Simulation summary

| formula | case | theory | remark | result |
|---|---|---|---|---|
| V_O near the SiO₂/4H-SiC(112̄0) interface | 1.2 Å into the amorphous SiO2 from interface 1, total charge 0, reaction: Si-Si + H2 → Si-H + H-Si | HSE06 + transition-state theory with a kT/h prefactor | one path at one site in one model; not checked against measurements | log10(k_forward [s⁻¹]), ZPE included, at 125 °C -7.8; log10(k_forward [s⁻¹]), ZPE included, at 400 °C 0.9; decadic logarithm of the ZPVE-corrected rate constant of the reverse reaction in s⁻¹ at 125 °C -13.6; decadic logarithm of the ZPVE-corrected rate constant of the reverse reaction in s⁻¹ at 400 °C -2.5 |
| a Si dangling bond (backed by three Si) near the interface of SiO2 on Si(001) (model 3) | 0.8 Å into the Si from interface 2, total charge 0, reaction: Si• + HF → Si-F + H | HISS + transition-state theory with a kT/h prefactor | one path at one site in one model; the released atom ends up bonded, not free; not checked against measurements | log10(k_forward [s⁻¹]), ZPE included, at 125 °C -0.7; log10(k_forward [s⁻¹]), ZPE included, at 400 °C 5.1 |